DFT results

## Ru [#225], W on Ru's site at the intrinsic stacking fault on (111), relative to its site in the bulk
PBEsol on rescaled r²SCAN geometries (VASP) results
remark: not checked against measurements
site energy (1.1 Å from the fault's middle, in hexagonal stacking): 0.046 eV
site energy (3.2 Å from the fault's middle, in cubic stacking): 0.022 eV
site energy (5.4 Å from the fault's middle, in cubic stacking): -0.012 eV

## SiC [#186], interstitial He at the stacking fault (4,1) on (0001), 4H polytype, Zhdanov numbers counted towards the Si face, charge 0
PBEsol on rescaled r²SCAN geometries (VASP) results
remark: not checked against measurements
segregation energy (on the lowest site in or beside the fault, negative if bound): -0.009 eV

## vapor-phase oxidative addition (OA) step Pt(CH3)2 + CH3OH → PtH(CH3O)(CH3)2
ωB97X-D3(BJ) results
reaction entropy at 298 K and 1 bar: -157.0 J/(mol K)
zero-point contribution to the reaction enthalpy: 2.3 kJ/mol

## adsorbed B2H6 on the hydroxylated (-111) surface of monoclinic HfO2, with 2.3 terminal and 2.3 bridging OH groups per nm², coverage 0.76 per nm², intact
r²SCAN+rVV10 results
remark: at best metastable, as a reacted form is lower in r2SCAN+rVV10
deformation energy of the surface: 0.03 eV
deformation energy of the adsorbate: 0.02 eV
interaction energy of the deformed adsorbate and surface: -0.61 eV
nonlocal dispersion term of the adsorption energy: -0.25 eV

## pristine W(110), reaction [C4H10O3P]H* + Mo(NtBu)2(NMe2)2 → [C4H10O3P]Mo(NtBu)2(NMe2)* + HNMe2 (Mo(NtBu)2(NMe2)2 = bis(tert-butylimido)bis(dimethylamido)molybdenum) at a full inhibitor layer of butylphosphonic acid (bound by BuPO3H2 → PC4H10O3* + ½ H2; 5.4 per nm²), less one molecule per cell,, 1.48 nm² cell, gas at 10 Pa
transition-state theory on optB88-vdW//r²SCAN+rVV10 results
remark: not checked against measurements; from a constrained structure, not a true saddle; other bonds change too; the reference layer relaxed to a lower form; the top may be a constrained point on the way into the layer; with estimated vibrations
Arrhenius activation energy of the reaction from the adsorbed state (250 °C): 0.64 eV
log10 of the rate constant of the reaction from the adsorbed state in s⁻¹ (250 °C): 3.1
log10 of the reaction probability per collision (250 °C): -8.7

## InF3(01-12) facet, ligand transfer F* + Hacac → acac* + HF, which hands acac to a top In atom (originally bonded to 6 F), 1.17 nm² cell
ωB97M-V//r²SCAN+rVV10 results
remark: r2SCAN+rVV10 missed its lab check on barriers; the barrier may be largely the molecule's release from another site
activation barrier (from the adsorbed state): 0.62 eV
transition-state energy (relative to the separated reactants): -0.57 eV
reverse barrier (from the adsorbed products): 0.19 eV

## TiN(111), with a full layer of O in the places of the next N, and H on one O in three, reaction OH* + AcOH → OAc* + H2O (AcOH = acetic acid), 0.93 nm² cell, gas at 10 Pa
transition-state theory on optB88-vdW//r²SCAN+rVV10 results
remark: r2SCAN+rVV10 missed its lab check on sticking probabilities; a lower path may exist; the saddle may be that of another motion
Arrhenius activation energy of the reaction from the adsorbed state (250 °C): 2.56 eV
log10 of the rate constant of the reaction from the adsorbed state in s⁻¹ (250 °C): -12.5
log10 of the reverse rate constant in s⁻¹ (250 °C): -10.1
log10 of the reaction probability per collision (250 °C): -21.0

## O vacancy with added N near the interface of orthorhombic Hf0.5Zr0.5O2(100) on amorphous SiO2, 0.3 Å into the orthorhombic Hf0.5Zr0.5O2 from interface 1
HSE06 hybrid DFT results
remark: one site in one model
net spin moment (charge state 0): 1 μB
length of the N atom's shortest bond, to Si (charge state 0): 1.693 Å
intrinsic atomic orbital (IAO) charge of the N atom (charge state 0): -0.74 e
largest Hirshfeld spin of one atom, on N (charge state 0): 0.72 μB

## tBuOH adsorbed on hydroxylated monoclinic ZrO2(-111), with 4.5 bridging OH per nm², coverage 0.75 per nm², intact
ωB97M-V//r²SCAN+rVV10 results
remark: not checked against measurements; a bond of the surface opens
adsorption energy (negative if bound): -1.36 eV

## CH2CN* + O* → CHCN* + OH* on Co(0001)
harmonic transition-state theory on rev-vdW-DF2 results
remark: this method missed its lab check on barriers
log10 of the forward rate constant in s⁻¹ (200 °C, per site at unit coverages): 1.2
log10 of the forward rate constant in s⁻¹ (300 °C, per site at unit coverages): 3.2
log10 of the forward rate constant in s⁻¹ (400 °C, per site at unit coverages): 4.6
log10 of the backward rate constant in s⁻¹ (300 °C, per site at unit coverages): 6.7

## (21-30)-oriented 180° domain wall in ZnO with the wurtzite structure, an IDB* with a kink every 2½ cells, whose step moves those kinks
r2SCAN meta-GGA results
remark: not checked against measurements
wall energy: 189 mJ/m²
barrier for the whole wall to move one step: 87.4 mJ/m²
change in polarization across the wall: 169.3 μC/cm²

## Si2N2O [Cmc21], N on O's site, charge -1, Cs symmetry, local vibrational mode: the 2nd highest of 2, in a phonon gap
HSE06 at r²SCAN's lattice results
remark: its lab check passed, but had no case like this; may lie within the host's longitudinal optical band
harmonic wavenumber: 804 cm-1

## zinc-blende Si0.5Ge0.5, nitrogen incorporated on the silicon sublattice, an ordered alloy, charge +1, Td symmetry, local vibrational mode: the only one, 3-fold degenerate
r2SCAN meta-GGA results
share of the mode's kinetic energy (on the defect's N): 0.60
share of the mode's kinetic energy (on a Ge 2.14 Å from the defect's N, the highest in share of 4 such): 0.02
share of the mode's kinetic energy (on a Ge 2.14 Å from the defect's N, the 2nd highest in share of 4 such): 0.02
share of the mode's kinetic energy (on a Ge 2.14 Å from the defect's N, the 3rd highest in share of 4 such): 0.02
share of the mode's kinetic energy (on a Ge 2.14 Å from the defect's N, the 4th highest in share of 4 such): 0.02

## gas-phase reaction BBr3(OH2) → BBr3 + H2O
CCSD(T)//PBE0-D3(BJ) results
bond dissociation enthalpy at 298 K: 27.0 kJ/mol

## gas-phase reaction InF3(NH2Me) → InF3 + MeNH2
a collision-limit estimate on PBE0-D3(BJ) results
remark: not checked against measurements
log10 of an upper bound on the high-pressure rate constant in s⁻¹ (200 °C): 0.9
log10 of an upper bound on the high-pressure rate constant in s⁻¹ (300 °C): 3.8
log10 of an upper bound on the high-pressure rate constant in s⁻¹ (400 °C): 5.8

## wurtzite AlN [#186], osmium incorporated on the aluminum sublattice, charge +1
r2SCAN meta-GGA results
Bader charge of Al (one atom 4.7 Å from the defect's centre): 2.40 e

## amorphous SiO2 with 4.1 OH/nm², reaction Mo(CO)6 → Mo(CO)5* + CO at a full inhibitor layer of 1,3-dimethylimidazol-2-ylidene (bound by IMe + H* → C5H9N2*; 0.7 per nm²), 1.45 nm² cell, gas at 10 Pa
transition-state theory on ωB97M-V//r²SCAN+rVV10 results
remark: not checked against measurements; one patch of a glass that a learned potential made; the slab has a lower form; with estimated vibrations
Arrhenius activation energy of desorption of the gaseous product (250 °C): 0.12 eV
log10 of the rate constant of desorption of the gaseous product in s⁻¹ (250 °C): 12.4

## displacement of H2O from [Ir(NH3)4(H2O)2]³⁺ by NH3 to form [Ir(NH3)5(H2O)]³⁺ in aqueous solution
ωB97M-V/SMD//B3LYP-D4 with 12 explicit outer waters results
remark: this method missed its lab check; the method's mean absolute error on like measurements is 1.8 log units
log10 of the binding constant at 25 °C: 10.8
standard Gibbs energy of reaction at 25 °C: -61.6 kJ/mol

## P21/c-phase HfO2 doped with scandium (6.25% of cations), with oxygen vacancies on 1.56% of oxygen sites for charge compensation and on another 1.56% without compensation, stress-free, one quasi-random Hf30Sc2O62 cell
DFT-LDA results
remark: not checked against measurements
energy relative to the polar Pca21 phase: -43.3 meV per formula unit

## gas-phase reaction Hf(vinyl)(OMe)3 → HfH(OMe)3 + C2H2
transition-state theory on r²SCAN-D4//PBE0-D3(BJ) results
remark: not checked against measurements
log10 of the high-pressure rate constant in s⁻¹ (200 °C): -9.1
log10 of the high-pressure rate constant in s⁻¹ (300 °C): -5.1
log10 of the high-pressure rate constant in s⁻¹ (400 °C): -2.3

## gas-phase reaction [AlMe2(OH)]2 → 2 AlMe2(OH)
a collision-limit estimate on PBE0-D3(BJ) results
remark: not checked against measurements
log10 of an upper bound on the high-pressure rate constant in s⁻¹ (200 °C): -4.8
log10 of an upper bound on the high-pressure rate constant in s⁻¹ (300 °C): -0.5
log10 of an upper bound on the high-pressure rate constant in s⁻¹ (400 °C): 2.6

## gaseous Ti(SH)4⁻, doublet, anion of: tetrakis(sulfanyl)titanium
ωB97X-D3(BJ) results
zero-point energy: 0.973 eV

## reaction dmap* + NH3* → Hdmap* + NH2* on Ni(111), Hdmap: 1-dimethylamino-2-propanol, dmap: 1-dimethylamino-2-propoxide
optB88-vdW//rev-vdW-DF2 results
remark: the same calculation in rev-vdW-DF2 missed its lab check
activation barrier from the separately adsorbed reactants: 1.20 eV

## OH-terminated a-MoO3 (4.1 OH/nm²) as a model for molybdenum native oxide, reaction O-H* + HfCl4 → O-HfCl3* + HCl at a full inhibitor layer of acetic acid (bound by AcOH + OH* → C2H3O2* + H2O; 4.1 per nm²), less one molecule per cell,, 1.46 nm² cell
r²SCAN+rVV10 results
remark: not checked against measurements; a structure isn't fully relaxed; from a constrained structure, not a true saddle; one patch of a glass that a learned potential made; the reference layer relaxed to a lower form; the true top may be higher
transition-state energy (relative to the separated reactants): -0.67 eV
activation barrier (from the adsorbed state): 0.42 eV
shift of the transition-state energy by the inhibitor (inhibited less uninhibited surface, each at its best site): 0.01 eV

## N-site O2 substitutional in a freestanding hexagonal BN sheet
rev-vdW-DF2 results
remark: the conduction band edge is a weakly bound state; such values missed their lab check
transition level below conduction band (+1/0): 4.64 eV
transition level below conduction band (0/-1): 2.88 eV

## single gas-phase pair of neutral Ni and Cu atoms, lowest electronic state found, relative to the separate atoms
scalar-relativistic r²SCAN results
remark: not checked against measurements
interaction energy (0.6 Å apart): 653.7 eV
interaction energy (0.7 Å apart): 379.8 eV
interaction energy (0.8 Å apart): 228.4 eV
interaction energy (0.9 Å apart): 137.2 eV
interaction energy (1 Å apart): 81.80 eV
interaction energy (1.1 Å apart): 48.77 eV

## amorphous Ga-Zn-O with Ga:Zn = 1:5, Zn atom (neighbours O at 1.91, 1.98 and 2.00 Å; nearest metal Zn at 2.84 Å; 2.47 Å from the defect) at an O vacancy (charge +1; the missing O was bonded to 4 Zn; nearest metals Zn at 1.8 Å, Zn at 2.1 Å, Zn at 2.3 Å, Zn at 2.5 Å and Zn at 3.4 Å)
HSE06 on r²SCAN geometries results
remark: not checked against measurements; a learned potential made the glass; the isotropic part lacks core polarization; this form is never the stable one in HSE06
isotropic ⁶⁷Zn hyperfine coupling: 80.0 MHz
principal ⁶⁷Zn hyperfine value (smallest in size): 72.9 MHz
principal ⁶⁷Zn hyperfine value (middle in size): 75.6 MHz
principal ⁶⁷Zn hyperfine value (largest in size): 91.6 MHz

## low-density a-InGaZnO4 model with ρ = 5.53 g·cm⁻³, Zn atom (bonded to 4 O at 1.87 to 2.06 Å), defect-free, quenched sample 1
LAK on r²SCAN geometries results
remark: such values missed their lab check; a learned potential made the glass
quadrupole coupling C_Q of ⁶⁷Zn: 22.7 MHz

## B3 AlSb, phosphorus incorporated on the antimony sublattice, neutral, 1e20 defects/cm³
HSE06 (partly with r²SCAN force constants) + T-matrix and Boltzmann transport results
remark: the same calculation in r2SCAN missed its lab check
lattice thermal conductivity at 300 K (free paths limited by boundaries to 20 nm): 4.81 W/(m K)
lattice thermal conductivity at 300 K (free paths limited by boundaries to 100 nm): 10.3 W/(m K)
lattice thermal conductivity at 300 K (free paths limited by boundaries to 1000 nm): 20.5 W/(m K)

## Si-I, complex formed by a substitutional antimony atom and an interstitial chlorine atom, net spin 1 μB at charge +1 and 0 μB at charge 0, in a metastable form at charge +1
DD-r²SCAN results
remark: it has rearranged away from the named sites; one charge is never the lowest (negative U); the pair isn't bound at some charges
transition level above valence band (+1/0): 0.44 eV
transition level below conduction band (+1/0): 0.71 eV

## L10 TiGa
HSE06 hybrid DFT results
remark: not checked against measurements
Fermi surface area summed over both spins: 30.1 Å⁻²
mean Fermi velocity: 6.42 ×10⁵ m/s
density of states at the Fermi level: 0.465 states/(eV atom)

## amorphous In-Ga-O with In:Ga = 1:1, O atom (bonded to 3 In and 1 Ga; 3.34 Å from the defect) at interstitial H (charge +1; as a hydroxyl; nearest metals In at 2.7 Å, In at 2.7 Å, In at 2.9 Å, Ga at 2.9 Å and In at 3.0 Å)
r2SCAN meta-GGA results
remark: such values missed their lab check; a learned potential made the glass
quadrupole coupling C_Q of ¹⁷O: -1.87 MHz
field-gradient asymmetry η: 0.65